Calculated properties

[HSE06 hybrid DFT] wurtzite gallium(III) nitride in P63mc, no. 186, Rh on the Ga site (Rh(Ga)), charge +1, spin 1/2, about C1 symmetry, nucleus: Ga with 4 N at 1.93 to 1.97 Å, 3.19 Å from the atom with the most spin: quadrupole coupling eQVzz/h of ⁶⁹Ga = 11.4 MHz, field-gradient asymmetry η = 0.42, net spin on the atom (in its Voronoi cell) = 0.000 electrons, net s spin on the atom (in its PAW sphere) = -0.001 electrons, net p spin on the atom (in its PAW sphere) = -0.003 electrons, net d spin on the atom (in its PAW sphere) = 0.002 electrons
[r2SCAN meta-GGA] amorphous mixed oxide of indium, gallium and zinc in the atomic proportions 1:4:1, O atom (bonded to 3 Ga; 3.78 Å from the defect) at interstitial H (charge +1; as a hydroxyl; nearest metals Ga at 2.3 Å, Zn at 2.4 Å, Zn at 2.4 Å, Ga at 2.7 Å and Ga at 3.0 Å) (remark: such values missed their lab check; a learned potential made the glass): quadrupole coupling C_Q of ¹⁷O = 6.15 MHz, field-gradient asymmetry η = 0.44